Calculated properties

Crystal; Space group; Method; Result
tetragonal In4SbSe3; I4/mmm; r²SCAN+rVV10; "average Bader charge of In 0.81 e; average Bader charge of Sb -0.47 e; average Bader charge of Se -0.92 e"
monoclinic CuPSe3; C2/m; r²SCAN+rVV10; "average Bader charge of Cu 0.57 e; average Bader charge of P 0.40 e; average Bader charge of Se -0.32 e"
orthorhombic Cs2Ag2HfTe4; C222; r²SCAN+rVV10; "average Bader charge of Cs 0.78 e; average Bader charge of Ag 0.04 e; average Bader charge of Hf 1.72 e; average Bader charge of Te -0.84 e"
Cu3Au12Al; P4/mmm; DFT (r2SCAN); "average Bader charge of Cu 0.41 e; average Bader charge of Au -0.25 e; average Bader charge of Al 1.71 e"
tetragonal Cu2MgSiTe4; I-42m; r²SCAN+rVV10; "average Bader charge of Cu 0.21 e; average Bader charge of Mg 1.59 e; average Bader charge of Si 0.82 e; average Bader charge of Te -0.70 e"
triclinic EuV2O2F8; P-1; r²SCAN+rVV10; "average Bader charge of Eu 2.13 e; average Bader charge of V 2.37 e; average Bader charge of O -0.65 e; average Bader charge of F -0.70 e"
tetragonal BaAg6Si2; P4/mmm; DFT (r2SCAN); "average Bader charge of Ba 1.27 e; average Bader charge of Ag -0.12 e; average Bader charge of Si -0.28 e"
CeHO; P4/nmm; DFT (r2SCAN); "average Bader charge of Ce 2.02 e; average Bader charge of O -1.35 e; average Bader charge of H -0.67 e"
Ca3Cu2Al9; Immm; DFT (r2SCAN); "average Bader charge of Ca 1.31 e; average Bader charge of Cu -1.36 e; average Bader charge of Al -0.13 e"
tetragonal Fe4Pt5; I4/mmm; DFT (r2SCAN); "average Bader charge of Fe 0.66 e; average Bader charge of Pt -0.53 e"
orthorhombic nitrosyl fluoride; P2_12_12_1; r²SCAN+rVV10; "average Bader charge of N 0.86 e; average Bader charge of O -0.37 e; average Bader charge of F -0.50 e"
monoclinic Li2PbSiSeS3; Cm; DFT (r2SCAN); "average Bader charge of Li 0.89 e; average Bader charge of Pb 1.12 e; average Bader charge of Si 2.61 e; average Bader charge of Se -1.27 e; average Bader charge of S -1.41 e"
monoclinic SrMo2O2(P2O7)2; P2_1/c; r²SCAN+U; "average Bader charge of Sr 1.75 e; average Bader charge of Mo 2.73 e; average Bader charge of P 3.89 e; average Bader charge of O -1.42 e"
tetragonal Y2PtGa10; I4/mmm; DFT (r2SCAN); "average Bader charge of Y 1.68 e; average Bader charge of Pt -1.43 e; average Bader charge of Ga -0.19 e"
rhombohedral Pd12Au6Sn; R-3; DFT (r2SCAN); "average Bader charge of Pd -0.03 e; average Bader charge of Au -0.11 e; average Bader charge of Sn 0.95 e"
monoclinic La2Co3Al9; C2/c; DFT (r2SCAN); "average Bader charge of La 1.13 e; average Bader charge of Co -2.68 e; average Bader charge of Al 0.64 e"